Relaxed structures from a DFT study of SiH2Cl2 adsorbed on Co/Si-terminated CoSi(100) precovered with 1.9 (Cp) per nm²

They can include metastable forms and reference structures, such as a clean host or a free molecule. Learned potentials proposed many of the starting structures, and made any amorphous part.

A slab (C15Cl2Co64H17Si65), relaxed in rev-vdW-DF2 with the first 64 atoms held:
163
Lattice="12.4992 0 0 0 12.4992 0 0 0 27.5" pbc="T T F"
Co 0 2.219 6
Co 6.25 2.219 6
Co 3.125 5.344 6
Co 9.374 5.344 6
Co 0 8.469 6
Co 6.25 8.469 6
Co 3.125 11.594 6
Co 9.374 11.594 6
Si 0.983 0 6.055
Si 7.232 0 6.055
Si 4.107 3.125 6.055
Si 10.357 3.125 6.055
Si 0.983 6.25 6.055
Si 7.232 6.25 6.055
Si 4.107 9.374 6.055
Si 10.357 9.374 6.055
Si 4.687 0.58 6.874
Si 10.937 0.58 6.874
Co 2.468 1.562 6.929
Co 8.718 1.562 6.929
Si 1.562 3.704 6.874
Si 7.812 3.704 6.874
Co 5.593 4.687 6.929
Co 11.842 4.687 6.929
Si 4.687 6.829 6.874
Si 10.937 6.829 6.874
Co 2.468 7.812 6.929
Co 8.718 7.812 6.929
Si 1.562 9.954 6.874
Si 7.812 9.954 6.874
Co 5.593 10.937 6.929
Co 11.842 10.937 6.929
Co 4.687 2.468 8.21
Co 10.937 2.468 8.21
Co 1.562 5.593 8.21
Co 7.812 5.593 8.21
Co 4.687 8.718 8.21
Co 10.937 8.718 8.21
Co 1.562 11.842 8.21
Co 7.812 11.842 8.21
Si 0.58 1.562 8.264
Si 6.829 1.562 8.264
Si 3.704 4.687 8.264
Si 9.954 4.687 8.264
Si 0.58 7.812 8.264
Si 6.829 7.812 8.264
Si 3.704 10.937 8.264
Si 9.954 10.937 8.264
Co 5.344 0 9.138
Co 11.594 0 9.138
Si 3.125 0.983 9.084
Si 9.374 0.983 9.084
Co 2.219 3.125 9.138
Co 8.469 3.125 9.138
Si 0 4.107 9.084
Si 6.25 4.107 9.084
Co 5.344 6.25 9.138
Co 11.594 6.25 9.138
Si 3.125 7.232 9.084
Si 9.374 7.232 9.084
Co 2.219 9.374 9.138
Co 8.469 9.374 9.138
Si 0 10.357 9.084
Si 6.25 10.357 9.084
Co 0.011 2.221 10.424
Co 6.26 2.214 10.42
Co 3.137 5.34 10.423
Co 9.386 5.347 10.42
Co 0.015 8.476 10.423
Co 6.26 8.478 10.428
Co 3.145 11.596 10.422
Co 9.399 11.599 10.423
Si 0.985 0.001 10.489
Si 7.237 0.009 10.487
Si 4.106 3.112 10.489
Si 10.356 3.115 10.49
Si 0.982 6.255 10.484
Si 7.232 6.252 10.493
Si 4.112 9.376 10.494
Si 10.363 9.367 10.491
Si 4.702 0.555 11.346
Co 2.472 1.525 11.319
Co 8.723 1.537 11.318
Si 1.567 3.697 11.285
Si 7.805 3.704 11.285
Co 5.602 4.663 11.301
Co 11.843 4.677 11.33
Si 4.692 6.819 11.306
Si 10.952 6.802 11.345
Co 2.485 7.78 11.299
Co 8.727 7.78 11.317
Si 1.577 9.935 11.297
Si 7.828 9.953 11.284
Co 5.609 10.938 11.337
Co 11.859 10.929 11.34
Si 10.954 0.553 11.352
Co 10.944 2.447 12.588
Co 4.698 2.45 12.587
Co 1.605 5.619 12.59
Co 7.858 5.628 12.608
Co 4.731 8.733 12.611
Co 10.955 8.694 12.587
Co 1.621 11.846 12.594
Co 7.876 11.877 12.591
Si 0.581 1.517 12.849
Si 6.83 1.534 12.849
Si 9.971 4.679 12.813
Si 6.861 7.799 12.85
Si 3.73 10.925 12.825
Si 9.99 10.935 12.824
Si 3.734 4.667 12.851
Si 0.591 7.77 12.858
Co 2.198 3.095 13.35
Co 8.433 3.114 13.354
Si 0.096 4.007 13.444
Si 6.326 4.053 13.447
Co 5.335 6.193 13.408
Co 2.223 9.304 13.392
Co 8.473 9.352 13.351
Si 6.383 10.286 13.45
Co 11.644 6.105 13.546
Si 3.213 7.186 13.463
Si 0.114 10.248 13.46
Si 3.159 0.957 13.581
Si 9.405 0.974 13.587
Si 9.422 7.202 13.588
Co 11.656 12.345 13.559
Co 5.396 12.354 13.556
C 10.714 5.949 15.435
C 4.423 12.196 15.441
C 10.685 12.181 15.437
C 3.337 0.729 15.566
C 9.589 0.702 15.57
H 10.572 4.883 15.611
C 9.582 6.928 15.579
H 4.229 11.139 15.625
H 10.505 11.122 15.618
C 5.66 0.353 15.673
C 11.917 0.35 15.668
C 11.924 6.662 15.661
H 0.392 6.203 15.861
H 0.355 12.343 15.896
H 6.592 12.338 15.904
H 2.377 0.442 16.011
H 8.63 0.4 16.006
C 4.026 1.935 16.049
H 8.618 6.591 15.979
C 5.376 1.725 16.061
C 11.619 1.714 16.074
C 10.266 1.907 16.073
C 11.575 8.01 16.078
C 10.214 8.15 16.092
H 3.524 2.884 16.243
H 6.136 2.47 16.297
H 12.375 2.461 16.318
H 9.746 2.839 16.299
H 12.302 8.784 16.326
H 9.66 9.061 16.326
Cl 1.392 4.364 17.972
H 11.05 4.87 18.163
Si 12.167 4.572 19.088
Cl 11.764 2.811 20.063
H 12.4 5.633 20.094
